CsSrMn<sub>2</sub>Br<sub>8</sub> (P-3, No. 147) / HSE06 / sizes of the largest moments within atomic spheres (Mn): 4.29 μB